Calculated properties

Within r2SCAN+rVV10, Y6GaSb2 in P-62m is found to have a DOS at the Fermi level (SOC included) of 0.75 per eV per atom.